Simulation summary

Crystal  Symmetry  Case  Functional  Remark  Result
F$_{4}$La$_{2}$S$_{2}$Sr  #139  -  r2SCAN  -  hole effective mass (harmonic mean over directions) 0.667 m_e
MnFe3Pt2Al6  I4mm  -  PBEsol  -  ρ$_{calc}$ 8.604 g cm⁻³; mean distance to the closest neighbouring atom 2.486 angstrom; a-axis length 4.155 angstrom; c-axis lattice parameter 17.32 angstrom; mean interatomic distance between iron and its 14 nearest neighbouring atoms 2.663 angstrom; mean interatomic distance between manganese and its 14 nearest neighbouring atoms 2.670 angstrom
Pt$_{2}$Si$_{3}$  #194  Ni substituting for Si (4-fold site), 1 in every 18 substituted  HSE06  doubtful: it includes the strain energy of another functional's geometry  substitution energy E$_{sub}$ 0.5 eV
SnTe$_{2}$  #205  (110) facet, 5.3 Å slab  vdW-DF3-opt2  -  electron affinity 4.1 eV